Calculated properties

formula	space group	case	functional	volume [Å³/atom]
tetragonal Sr₂TaSnO₆	P4/mmm	at 5 GPa	r2SCAN	13.1